Computed values

SnSi6C7 (R3m), +3% uniaxial strain along [11-20]; r²SCAN; calculated smallest direct gap: 2.720 eV